DFT results

Calculations on an O atom (bonded to 2 In, 1 Ga and 1 Zn; 2.98 Å from the defect) at an O vacancy (charge 0; the missing O was bonded to 2 Ga and 1 Zn; nearest metals Ga at 1.6 Å, Zn at 1.6 Å, Ga at 1.7 Å, Zn at 3.1 Å and In at 3.3 Å) in amorphous InGaZnO4 with r2SCAN (remark: not checked against measurements; a learned potential made the glass; with the core hole its sign may differ) yield an O 1s binding energy shift without final-state effects, relative to the O average in the defect-free film of 0.18 eV and an initial-state contribution to the O 1s binding energy shift, referenced to the same atom with no defect present of 0.01 eV.